First-principles data

a-InGaZnO<sub>4</sub> (cooling rate 3 K/ps), Zn atom (bonded to 4 O; 2.91 Å from the defect) (the lower in shift of 2 such) at an O vacancy holding one H (charge -1; as H on metal; the missing O was bonded to 2 In and 1 Zn; nearest metals Zn at 1.4 Å, Ga at 1.5 Å, In at 2.4 Å, Zn at 2.9 Å and Zn at 3.5 Å); r2SCAN (remark: not checked against measurements; a learned potential made the glass; metals trap two of the electrons, and in HSE06 such forms are almost never as stable as charge +1; without the cell's charged background, about 0.2 eV higher per unit of positive charge; with the core hole its sign may differ); initial-state Zn 1s binding-energy shift (relative to its element's mean in the defect-free film): 0.33 eV; initial-state Zn 1s binding-energy shift (relative to the same atom without the defect): 0.26 eV